First-principles data

We ran LAK on r2SCAN geometries on an O atom (bonded to 2 Ga and 1 Zn; 3.78 Å from the defect) at interstitial H (charge -1; as a hydroxyl; nearest metals Ga at 2.3 Å, In at 2.6 Å, Zn at 3.0 Å, Ga at 3.1 Å and In at 3.1 Å) in amorphous InGaZnO4 of low density (4.75 g/cm³) (remark: such values missed their lab check; a learned potential made the glass; metals trap two of the electrons, and in HSE06 such forms are almost never as stable as charge +1) and found that its ¹⁷O C_Q is 5.46 MHz.